Calculated properties

| Formula | Space group | Case | Method | Remark | Result |
|---|---|---|---|---|---|
| MoRuCo4 | F-43m | - | DFT (LDA) | - | electronic DOS in a window of about ±0.2 eV centered on the Fermi energy 1.699 states/eV per atom; spin polarisation in the vicinity of the Fermi level -37.15 %; largest local magnetic moment (spin contribution) 0.454 μ_B |
| RhGa2Al6 | P-62m | - | DFT (r2SCAN) | - | electronic DOS in a window of about ±0.2 eV centered on the Fermi energy 0.251 states/eV per atom |
| Heusler MnFe2Si | - | biaxial ε∥ = +1%, (001) plane | DFT (LDA) | - | electronic DOS in a window of about ±0.2 eV centered on the Fermi energy 0.958 states/eV per atom; average vF 1.391 10⁵ m/s; spin polarisation in the vicinity of the Fermi level 94.84 %; largest local magnetic moment (spin contribution) 2.306 μ_B; magnetocrystalline anisotropy energy (positive for an easy axis) -0.007 meV atom⁻¹; K_MCA (> 0 for an easy axis) -0.117 MJ/m³ |
| CoNiGe2 | P21/m | - | HISS+SOC | - | electronic DOS in a window of about ±0.2 eV centered on the Fermi energy 0.262 states/eV per atom |
| Cs2Sc2Bi2S | I4/mmm | - | DFT-PBEsol | - | electronic DOS in a window of about ±0.2 eV centered on the Fermi energy 0.302 states/eV per atom |
| MgPt4Zn3 | I4/mmm | -2.4% biaxial strain in the (100) plane | DFT-PBEsol | - | electronic DOS in a window of about ±0.2 eV centered on the Fermi energy 0.212 states/eV per atom; strain-induced change in total energy 13.87 meV atom⁻¹; ⟨σ∥⟩ (tension positive) -6.679 GPa |
| Nb2Si2CGe3 | Cmm2 | with the lattice vectors of Pb2Si2CGe3 | DFT-PBEsol | - | electronic DOS in a window of about ±0.2 eV centered on the Fermi energy 0.884 states/eV per atom |
| Pd4Cu3Sn2 | C2/m | biaxial ε∥ = +1%, (100) plane | r2SCAN+D3(BJ)-ATM | - | electronic DOS in a window of about ±0.2 eV centered on the Fermi energy 0.270 states/eV per atom; strain-induced change in total energy 2.256 meV atom⁻¹; ⟨σ∥⟩ (tension positive) 2.530 GPa |
| CaAu3Ni2 | P6/mmm | with the lattice vectors of BaAu3Ni2 | DFT (LDA) | - | electronic DOS in a window of about ±0.2 eV centered on the Fermi energy 0.701 states/eV per atom; largest local magnetic moment (spin contribution) 0.000 μ_B |
| Bi2Se3 | R-3m | - | SCAN | doubtful: the average over energy may be far from the value at the Fermi level itself, and can even change the other way | electronic DOS in a window of about ±0.2 eV centered on the Fermi energy 0.208 states/eV per atom |
| Hf3Zr3GeSi2 | P-62m | +1% biaxial strain in the (11-20) plane | mBEEF | - | electronic DOS in a window of about ±0.2 eV centered on the Fermi energy 0.571 states/eV per atom |
| Fe5Al3 | Cmmm | - | PBEsol+SOC | - | electronic DOS in a window of about ±0.2 eV centered on the Fermi energy 0.972 states/eV per atom; largest local magnetic moment (spin contribution) 2.006 μ_B; magnitude of the largest atomic orbital magnetic moment 0.039 μ_B |
| Hf2VRu | P4/mmm | with the lattice vectors of Hf2TaRu | DFT (r2SCAN) | - | electronic DOS in a window of about ±0.2 eV centered on the Fermi energy 1.179 states/eV per atom; average vF 3.296 10⁵ m/s; G_VRH 69.34 GPa; E_VRH 175.4 GPa; elastic constant C11 263.9 GPa; elastic constant C12 69.73 GPa |
| Ca2Ni2Cu | Immm | - | DFT-PBEsol | - | electronic DOS in a window of about ±0.2 eV centered on the Fermi energy 0.499 states/eV per atom; G_VRH 34.15 GPa; E_VRH 88.50 GPa; Voigt-Reuss-Hill Poisson ratio ν_VRH 0.296; polycrystalline longitudinal sound velocity 4.910 km/s; transverse acoustic velocity vT in polycrystalline form 2.645 km/s |
| Ti2MoAl | P4/mmm | - | hybrid DFT (HSE06) | - | electronic DOS in a window of about ±0.2 eV centered on the Fermi energy 0.383 states/eV per atom; average vF 5.661 10⁵ m/s |
| NaCl-type silver(I) fluoride | - | - | SCAN | - | electronic DOS in a window of about ±0.2 eV centered on the Fermi energy 0.530 states/eV per atom; average vF 1.579 10⁵ m/s |